Compound; Symmetry; System; Method; Remark; Result; measured
Pd(BF4)F; #85; -; r²SCAN; -; "ρ_calc 4.03 g/cm^3; signed distance to the hull of all other phases (positive above) -8 meV atom⁻¹; atomisation energy per atom 4.42 eV per atom"; -
MgCr3VS8; #160; -; r²SCAN; -; "largest atomic magnetic moment 2.68 μ_B; volume magnetization μ_0M 0.43 T; energy advantage of parallel spin alignment over the best alternative arrangement 14 meV per magnetic atom"; -
ordered K0.5Na0.5NO3; #9; -; r2SCANh; -; formation energy from the elements -1.0 eV per atom; -
Mg2GeO4; Fd-3m; -; r²SCAN; -; bulk modulus B 177 GPa; bulk modulus = 179 GPa (spinel, single crystal, 298 K, adiabatic)
CoAlF6; #225; without spin polarization; PBE; -; "shear modulus 68 GPa; modulus of elasticity in tension 171 GPa"; -
RbCuMnF6; #2; -; r2SCAN+U; the magnetic order is undecided; net magnetic moment μ 0.3 μB/atom; -
Cs2KYBr6; #14; -; r2SCAN+rVV10; -; formation energy from the elements -2.1 eV per atom; -
La2CoMnO6; #11; -; r²SCAN; -; volume per atom 12 A^3/atom; -
TaSiICl7; #6; -; r2SCAN+rVV10; -; formation energy from the elements -1.4 eV per atom; -
TiMnNi2Ga2; #194; -; PBE; -; "ρ_calc 7.49 g/cm^3; signed distance to the hull of all other phases (positive above) 17 meV atom⁻¹; atomisation energy per atom 4.39 eV per atom; electronic DOS g(E_F) 0.53 per eV per atom"; -
KNaV2Cl6; P312; -; r2SCAN+U; -; formation energy from the elements -1.8 eV per atom; -
LaOsI; #164; -; r2SCAN+rVV10; -; volume per atom 32 A^3/atom; -
Ba3Mo2O2(PO4)4; #2; -; r2SCAN+U; -; formation energy from the elements -2.8 eV per atom; -
MoSb2O6; #42; -; r2SCANh; -; formation energy from the elements -1.7 eV per atom; -
KTlAg2S2; Pm; -; r2SCAN+rVV10; -; net magnetic moment μ 0.0 μB/atom; -
infinite-layer SrCuO2; P4/mmm; -; PBE; -; "ρ_calc 5.60 g/cm^3; atomisation energy per atom 4.55 eV per atom; electronic DOS g(E_F) 0.18 per eV per atom"; SrCuO2 (Cmcm): density = 5.32 g/cm³ (single crystal, X-ray density)